DFT results

Q: What does r2SCAN + harmonic transition-state theory give for C migration by the interstitial mechanism in HfN (Fm-3m) (at rest C takes a site of N and pushes that atom out, under 1 bar each of CH4 and H2, as if the solution stayed dilute and no compound formed) (remark: not checked against measurements; reaching this path from the most stable site may cost more)?
A: The log10 permeability in atoms/(m·s) at 100 °C is -72.4, the log10 permeability in atoms/(m·s) at 400 °C is -27.7 and the log10 permeability in atoms/(m·s) at 800 °C is -6.8.

Q: What does r2SCAN+rVV10 + harmonic transition-state theory on rescaled r2SCAN geometries and vibrations give for diffusion of interstitial boron in Nb (Im-3m) (under 1 bar each of B2H6 and H2, as if the solution stayed dilute and no compound formed) (remark: the same calculation in r2SCAN missed its lab check on diffusivities; beyond the dilute limit, so only a formal value)?
A: The log10 permeability in atoms/(m·s) at 100 °C is 18.9, the log10 permeability in atoms/(m·s) at 400 °C is 22.8 and the log10 permeability in atoms/(m·s) at 800 °C is 24.8.